Formula  Symmetry  Functional  Result
MgCu7  Fm-3m  DFT-r2SCAN  average Mg Bader charge 1.57 e; average Cu Bader charge -0.22 e
CaP4O11  P21/c  DFT-r2SCAN  elastic constant C46 0.3 GPa